Zr₅NbN₆ [P6̄m2]
functional: MS-PBEl
D(E) averaged from about 0.4 eV below to about 0.4 eV above EF: 0.291 states/eV per atom

LaAgAuSi₂ [F222]
functional: LDA
D(E) averaged from about 0.4 eV below to about 0.4 eV above EF: 0.266 states/eV per atom

Ga₃Al₃N₂Sb₄ [P3m1]
functional: r²SCAN
D(E) averaged from about 0.4 eV below to about 0.4 eV above EF: 0.187 states/eV per atom

Ag₁₀InSn [C2/m]
functional: r²SCAN
D(E) averaged from about 0.4 eV below to about 0.4 eV above EF: 0.264 states/eV per atom